Computed values

At the r2SCAN+rVV10 level, a neutral O interstitial in CoPdO3 (R-3) (40-atom cell) (remark: doubtful: a missing or small moment may come from starting with too little spin, or none) shows a D(E) averaged from about 0.4 eV below to about 0.4 eV above EF of 0.624 states/eV per atom. According to HISS, a sheet of CaO4Cl2 (Ccce) (2 layers) has a theoretical bandgap of 5.61 eV. At the BLYP level, the (110) surface plane of WRu2Al (Fm-3m) (8.6 Å film) shows a D(E) averaged from about 0.2 eV below to about 0.2 eV above EF of 0.665 states/eV per atom. At the PET-OMat-S (machine-learned potential) level, a neutral vacant Si site (Va_Si) (next to 4 Sn) in Sn5Ge4Si3 (Pm) (24-atom cell, from the pure elements) shows a ΔEf of 0.83 eV. According to r2SCAN+SOC, a neutral vacant Sn site (Va_Sn) (next to 3 Au and 3 Cu) in CoAu2CuSn4 (P3m1) (32-atom cell, from the pure elements) (remark: doubtful: it includes the strain energy of another functional's geometry) has a ΔEf of 1.34 eV. At the rVV10 level, a 2D sheet of Ge2SbSe3 (P21/m) (2 layers) shows a theoretical bandgap of 0.00 eV. According to PET-MAD-S 1.6 (machine-learned potential), a substitutional Sn impurity at the Rh site (Sn_Rh) in CsCl-type RhIn (Pm-3m) (1 in 16) has a ΔE_sub of 2.58 eV. At the rMS-RPBEl level, the (110) surface plane of Ir4RhAl5 (P4/mmm) (4.2 Å film) (remark: doubtful: it includes the strain energy of another functional's geometry) shows a surface formation energy of 2.37 J m-2. At the HSEsol level, neutral antisite Cr on the Mo sublattice (Cr_Mo) (next to 2 Cr, 8 Ir and 2 Mo) in Mo2CrIr5 (Amm2) (32-atom cell) shows a D(E) averaged from about 0.4 eV below to about 0.4 eV above EF of 0.496 states/eV per atom. At the r2SCAN level, CsCo2P2 (I4/mmm) shows a D(E) averaged from about 0.2 eV below to about 0.2 eV above EF of 0.459 states/eV per atom. According to PBEsol, a substitutional Mg impurity at the Pd site (Mg_Pd) in B20 PdAl (1 in 16) (remark: doubtful) has a ΔE_sub of 1.61 eV. According to HSE06, the (010) surface plane of Cd4HgSeTe4 (Cm) (4.5 Å film) has a theoretical minimum direct band gap of 2.527 eV. According to PBEsol, FeRh2In (Fm-3m) has a total magnetic moment per atom of 1.06 μ_B/atom. According to MS-B86bl, a substitutional N impurity at the S site (N_S) in a sheet of TaS2 (tantalum disulfide) (12.5% N) (remark: doubtful) has a work function Φ of 4.94 eV. At the SG4 level, Cu3Au3Ag2In6Sn2 (Fmm2) shows a D(E) averaged from about 0.4 eV below to about 0.4 eV above EF of 0.316 states/eV per atom. According to N12, AcZn2PN4 (I-42m) has a theoretical width of the largest electronic gap close to EF of 1.527 eV and a theoretical occupied-unoccupied gap of 1.527 eV. According to PBEsol, Cd3ZnS4 (R3m) has a cell volume per atom of 23.3 Å³ per atom. At the r2SCAN level, the (100) surface of UCuPO (P4/nmm) (3.7 Å film) shows a D(E) averaged from about 0.2 eV below to about 0.2 eV above EF of 0.629 states/eV per atom, a spin polarisation of the electronic states near the Fermi level of 93.32 % and a maximum local spin moment of 2.031 μ_B. According to PBEsol, V3Cr5 (P4/mmm) has a D(E) averaged from about 0.2 eV below to about 0.2 eV above EF of 0.598 states/eV per atom, a Voigt–Reuss–Hill shear modulus of 93.04 GPa, an aggregate Young's modulus Y (VRH) of 248.4 GPa, an elastic stiffness c11 of 461.0 GPa, an elastic stiffness c12 of 152.4 GPa and an elastic stiffness c13 of 144.9 GPa. According to HSE06, the (10-10) surface of beta-SrCN2 (R-3m) (4.6 Å film) has an ionisation energy of 5.04 eV. According to HSE06, RaIrPtSe6 (P312) has a D(E) averaged from about 0.4 eV below to about 0.4 eV above EF of 0.547 states/eV per atom. According to PBEsol, YRh3Cu2 (P6/mmm) has a D(E) averaged from about 0.4 eV below to about 0.4 eV above EF of 0.936 states/eV per atom. At the r2SCAN level, a neutral vacant Cu site (Va_Cu) in SrCuGe (P-6m2) (24-atom cell) shows a mean outward displacement of first-shell atoms from the defect site of 0.223 angstrom and a greatest distance moved by any host atom of 0.223 angstrom. At the HISS level, a neutral vacant F site (Va_F) in NaMgCuF6 (P312) (27-atom cell) shows a theoretical occupied-unoccupied gap of 2.957 eV, a net spin magnetisation per cell of 5 μ_B and a maximum local spin moment of 1.345 μ_B. At the PBEsol+DMFT level, a substitutional Ir impurity at the Co site (Ir_Co) in MnCoGa2 (P4/mmm) (1 in 8) shows a long-time d-shell moment in the paramagnet (maximum over sites) of 2.915 μ_B and a largest equal-time local magnetic moment of any d shell of 3.223 μ_B. According to optPBE-vdW, the (110) surface plane of MnNi2Al3 (P4/mmm) (5.9 Å film) has a D(E) averaged from about 0.2 eV below to about 0.2 eV above EF of 0.633 states/eV per atom, a spin polarisation of the electronic states near the Fermi level of -10.64 % and a maximum local spin moment of 2.780 μ_B. At the HSE06 level, a (110) surface slab of ZrTaC (about 9 Å thick (on the ordered crystal's own axes)) shows a work function Φ of 2.87 eV. According to AM05, the (100) surface of BaPt2Zn2 (I4/mmm) (8.6 Å film) has a D(E) averaged from about 0.2 eV below to about 0.2 eV above EF of 0.427 states/eV per atom. According to PBEsol, Ag4CuIn (Amm2) (remark: without LO-TO splitting) has a highest Γ-point phonon frequency of 180 cm-1. According to optPBE-vdW, a neutral vacant Pd site (Va_Pd) (site 4 of 4) in HfPd9Bi2 (P4/mmm) (24-atom cell) has a D(E) averaged from about 0.4 eV below to about 0.4 eV above EF of 0.502 states/eV per atom. At the r2SCAN level, a substitutional Ge impurity at the P site (Ge_P) (site 2 of 3) in Al6AsP5 (Cm) (1 in 15) shows a ΔE_sub of 2.74 eV. According to HISS, the (11-20) surface of AgMnSe2 (R3m) (7.3 Å film) (remark: not the ground state) has a theoretical bandgap of 0.24 eV.